Formula; System; Theory; Remark; Result
perovskite CaTiO3; (110) film at +2% biaxial strain, space group Pna21, pseudocubic axes a ≤ b, single domain at 0 K and fixed strain; r2SCAN+rVV10 with PBEsol's Born charges and ε∞; "this method missed its lab check; the cell is polar, so this may be a frozen ferroelectric's response; r2SCAN+rVV10 overestimates undoped CaTiO3's permittivity"; "cross-plane relative permittivity εr from the D–E chord between ±1 MV/cm 177; out-of-plane induced polarization at 1 MV/cm 15.55 μC cm⁻²; capacitive energy density at 1 MV/cm (E ⊥ film plane) 6.87 J/cm³"
rock-salt MgO supercell with 4 of its 16 Mg atoms replaced by Be; one quasi-random cell, (001) film clamped to the lattice of TiN, space group P1, pseudocubic axes a ≤ b, single domain at 0 K and fixed strain; r2SCAN+rVV10 with PBEsol's Born charges and ε∞; "not checked against measurements; r2SCAN+rVV10 misses the rise in permittivity seen in real (Be,Mg)O films"; "cross-plane relative permittivity εr from the D–E chord between ±1 MV/cm 8.88; out-of-plane induced polarization at 1 MV/cm (stiffer sense) 0.70 μC cm⁻²; energy stored per unit volume at a through-thickness field of 1 MV/cm of the stiffer polarity 0.34 J/cm³"
rutile TiO2 with 2 In for Ti and 1 W for Ti in 8 formula units; lowest arrangement found, stress-free, space group Imm2, the ideal rutile cell's axes a ≤ b, single domain at 0 K and fixed strain; DFT (LDA); "the same calculation in r2SCAN+rVV10 missed its lab check; the cell is polar, so this may be a frozen ferroelectric's response; undoped rutile TiO2 comes out much too soft"; "secant permittivity along b between ±1 MV/cm 80.0; induced polarization ΔPb at 1 MV/cm (E ∥ b, polarity with the weaker response) 6.98 μC cm⁻²; charged energy density for a b-axis field of 1 MV/cm with the dielectrically stiffer polarity 3.10 J/cm³; electric-field-induced polarisation under 1 MV/cm in the more polarisable sense of the b axis 7.01 μC cm⁻²; charged energy density for a b-axis field of 1 MV/cm with the dielectrically softer polarity 3.12 J/cm³"
anatase-phase GeO2; stress-free, space group I41/amd, the ideal anatase cell's axes a ≤ b, single domain at 0 K and fixed strain; r2SCAN+rVV10 with PBEsol's Born charges and ε∞; this method missed its lab check; "secant permittivity along b between ±1 MV/cm 12.2; field-induced polarization along b at 1 MV/cm 0.99 μC cm⁻²; charged energy density for a b-axis field of 1 MV/cm 0.49 J/cm³"
rutile TiO2; (111) film strained 25% of the way to the lattice of MoO2, space group C2/c, the ideal rutile cell's axes a ≤ b, single domain at 0 K and fixed strain; r2SCAN+rVV10 with PBEsol's Born charges and ε∞; "this method missed its lab check; undoped rutile TiO2 comes out much too soft"; "cross-plane relative permittivity εr from the D–E chord between ±1 MV/cm 221; out-of-plane induced polarization at 1 MV/cm 19.46 μC cm⁻²; capacitive energy density at 1 MV/cm (E ⊥ film plane) 9.23 J/cm³"
rutile-structured TiO2 with Mg-for-Ti and F-for-O substitutions (1 and 2, respectively, per 8-f.u. supercell); lowest arrangement found, stress-free, space group C2/m, the ideal rutile cell's axes a ≤ b, single domain at 0 K and fixed strain; DFT (LDA); "the same calculation in r2SCAN+rVV10 missed its lab check; undoped rutile TiO2 comes out much too soft"; "secant permittivity along b between ±1 MV/cm 85.9; field-induced polarization along b at 1 MV/cm 7.52 μC cm⁻²; charged energy density for a b-axis field of 1 MV/cm 3.58 J/cm³"
In-doped, O-deficient anatase TiO2 (2 In_Ti + 1 V_O in 8 f.u.); lowest arrangement found, stress-free, space group P1, the ideal anatase cell's axes a ≤ b, single domain at 0 K and fixed strain; r2SCAN+rVV10 with PBEsol's Born charges and ε∞; "this method missed its lab check; the anatase cell is probably only metastable; the anatase cell is partly reconstructed"; "secant permittivity along b between ±1 MV/cm 31.0; induced polarization ΔPb at 1 MV/cm (E ∥ b, polarity with the weaker response) 2.60 μC cm⁻²; charged energy density for a b-axis field of 1 MV/cm with the dielectrically stiffer polarity 1.28 J/cm³; electric-field-induced polarisation under 1 MV/cm in the more polarisable sense of the b axis 2.72 μC cm⁻²; charged energy density for a b-axis field of 1 MV/cm with the dielectrically softer polarity 1.37 J/cm³"
rutile TiO2 with 2 Ti replaced by Al and 1 oxygen vacancy in a supercell of 16 formula units; lowest arrangement found, (001) film clamped to the lattice of RuO2, space group Fmm2, the ideal rutile cell's axes a ≤ b, single domain at 0 K and fixed strain; DFT (LDA); "the same calculation in r2SCAN+rVV10 missed its lab check; the rutile cell can't hold a distortion that may lower it; functionals disagree on whether it's polar; the cell is polar, so this may be a frozen ferroelectric's response; undoped rutile TiO2 comes out much too soft"; "cross-plane relative permittivity εr from the D–E chord between ±1 MV/cm 181; out-of-plane induced polarization at 1 MV/cm 15.96 μC cm⁻²; capacitive energy density at 1 MV/cm (E ⊥ film plane) 6.85 J/cm³"
perovskite (SrTiO3)_8 containing 1 substitutional Hf at Ti positions; stress-free, space group R3, pseudocubic axes a ≤ b ≤ c, single domain at 0 K and fixed strain; DFT (LDA); "the same calculation in r2SCAN+rVV10 missed its lab check; seems to include a switch that may be irreversible; the cell is polar, so this may be a frozen ferroelectric's response; omits the quantum motion that keeps real SrTiO3 non-polar"; "large-signal εr (E ∥ c, ±1 MV/cm) 208; induced dipole moment per unit volume at 1 MV/cm along +c or −c, whichever is dielectrically stiffer 7.48 μC cm⁻²; stored energy density at 1 MV/cm along c (stiffer field polarity) 3.34 J/cm³; induced polarization P_ind at E = 1 MV/cm (along c, softer polarity) 29.19 μC cm⁻²; stored energy density at 1 MV/cm along c (softer field polarity) 3.46 J/cm³"
rutile TiO2 with 2 Ti replaced by Y and 1 oxygen vacancy in a supercell of 24 formula units; lowest arrangement found, stress-free, space group P1, the ideal rutile cell's axes a ≤ b, single domain at 0 K and fixed strain; r2SCAN+rVV10 with PBEsol's Born charges and ε∞; "this method missed its lab check; the rutile cell can't hold a distortion that may lower it; the cell is polar, so this may be a frozen ferroelectric's response; undoped rutile TiO2 comes out much too soft"; "large-signal εr (E ∥ c, ±1 MV/cm) 213; induced dipole moment per unit volume at 1 MV/cm along +c or −c, whichever is dielectrically stiffer 15.22 μC cm⁻²; stored energy density at 1 MV/cm along c (stiffer field polarity) 6.76 J/cm³; induced polarization P_ind at E = 1 MV/cm (along c, softer polarity) 22.36 μC cm⁻²; stored energy density at 1 MV/cm along c (softer field polarity) 7.88 J/cm³"
rutile polymorph of TiO2; (111) film strained 25% of the way to the lattice of SnO2, space group C2, the ideal rutile cell's axes a ≤ b, single domain at 0 K and fixed strain; DFT (PBEsol); "the same calculation in r2SCAN+rVV10 missed its lab check; its symmetry isn't settled; undoped rutile TiO2 comes out much too soft"; "cross-plane relative permittivity εr from the D–E chord between ±1 MV/cm 367; out-of-plane induced polarization at 1 MV/cm 32.38 μC cm⁻²; capacitive energy density at 1 MV/cm (E ⊥ film plane) 10.33 J/cm³"
Pb-doped, O-deficient anatase TiO2 (1 Pb_Ti + 1 V_O in 12 f.u.); lowest arrangement found, stress-free, space group P1, the ideal anatase cell's axes a ≤ b, single domain at 0 K and fixed strain; r2SCAN+rVV10 with PBEsol's Born charges and ε∞; "this method missed its lab check; the anatase cell is partly reconstructed"; "secant permittivity along b between ±1 MV/cm 44.0; induced polarization ΔPb at 1 MV/cm (E ∥ b, polarity with the weaker response) 3.72 μC cm⁻²; charged energy density for a b-axis field of 1 MV/cm with the dielectrically stiffer polarity 1.84 J/cm³; electric-field-induced polarisation under 1 MV/cm in the more polarisable sense of the b axis 3.89 μC cm⁻²; charged energy density for a b-axis field of 1 MV/cm with the dielectrically softer polarity 1.96 J/cm³"
anatase TiO2 co-doped with 2 Y substituting for Ti and 2 interstitial H per 8 formula units; lowest arrangement found, stress-free, space group P1, the ideal anatase cell's axes a ≤ b, single domain at 0 K and fixed strain; r2SCAN+rVV10 with PBEsol's Born charges and ε∞; "this method missed its lab check; the anatase cell is partly reconstructed"; "dielectric constant along a between fields of ±1 MV/cm 56.1; a-axis polarisation induced by a field of 1 MV/cm in the less polarisable sense 4.76 μC cm⁻²; a-axis stored energy density U at 1 MV/cm for the stiffer polarity 2.36 J/cm³; induced polarization along the a axis at 1 MV/cm for the softer field polarity 4.99 μC cm⁻²; energy storage density at 1 MV/cm along the a axis, in the softer sense 2.51 J/cm³"
rutile polymorph of TiO2; (111) film strained 25% of the way to the lattice of RuO2, space group C2/m, the ideal rutile cell's axes a ≤ b, single domain at 0 K and fixed strain; DFT (LDA); "the same calculation in r2SCAN+rVV10 missed its lab check; undoped rutile TiO2 comes out much too soft"; "cross-plane relative permittivity εr from the D–E chord between ±1 MV/cm 227; out-of-plane induced polarization at 1 MV/cm 20.01 μC cm⁻²; capacitive energy density at 1 MV/cm (E ⊥ film plane) 8.80 J/cm³"
perovskite (SrTiO3)_8 containing 7 substitutional Ca at Sr positions; one quasi-random cell, stress-free, space group Pm, pseudocubic axes a ≤ b ≤ c, single domain at 0 K and fixed strain; DFT (LDA); "the same calculation in r2SCAN+rVV10 missed its lab check; functionals disagree on how polar it is; the cell is polar, so this may be a frozen ferroelectric's response; omits the quantum motion that keeps real SrTiO3 non-polar"; "secant permittivity along b between ±1 MV/cm 162; induced polarization ΔPb at 1 MV/cm (E ∥ b, polarity with the weaker response) 13.73 μC cm⁻²; charged energy density for a b-axis field of 1 MV/cm with the dielectrically stiffer polarity 5.58 J/cm³; electric-field-induced polarisation under 1 MV/cm in the more polarisable sense of the b axis 14.85 μC cm⁻²; charged energy density for a b-axis field of 1 MV/cm with the dielectrically softer polarity 6.07 J/cm³"
anatase-phase TiO2 in which 2 La and 1 W replace Ti atoms in a cell of 8 formula units; lowest arrangement found, stress-free, space group P1, the ideal anatase cell's axes a ≤ b, single domain at 0 K and fixed strain; r2SCAN+rVV10 with PBEsol's Born charges and ε∞; "this method missed its lab check; the anatase cell is probably only metastable; the anatase cell is partly reconstructed"; "dielectric constant along a between fields of ±1 MV/cm 42.3; a-axis polarisation induced by a field of 1 MV/cm in the less polarisable sense 3.06 μC cm⁻²; a-axis stored energy density U at 1 MV/cm for the stiffer polarity 1.45 J/cm³; induced polarization along the a axis at 1 MV/cm for the softer field polarity 4.26 μC cm⁻²; energy storage density at 1 MV/cm along the a axis, in the softer sense 2.19 J/cm³"